Computed values

the Co cluster of 6 atoms on β-Si3N4(10-10) carrying 4.5 NH2/nm² and 4.5 NH/nm² (lowest flat-lying form) was studied in r²SCAN+rVV10 (remark: may include a change of the surface itself; the flat form isn't level), where its min. d(Co–Co), intracluster equals 2.18 Å, its nearest-neighbor distance to a surface N atom equals 2.02 Å, its net atomic charge summed over the cluster, Bader method equals -0.03 e, its sum of the Hirshfeld spin moments of the cluster atoms equals 12.0 Bohr magnetons and its adhesion energy from a single-point free-cluster reference at the supported geometry (positive if bound) equals 4.08 eV.
a 5-atom Co cluster on bare wurtzite ZnO(10-10) (lowest heaped or upright form) was studied in r²SCAN+rVV10, where its min. d(Co–Co), intracluster equals 2.24 Å, its nearest-neighbor distance to a surface O atom equals 1.97 Å, its net atomic charge summed over the cluster, Bader method equals 1.11 e, its sum of the Hirshfeld spin moments of the cluster atoms equals 10.1 Bohr magnetons and its adhesion energy from a single-point free-cluster reference at the supported geometry (positive if bound) equals 6.35 eV.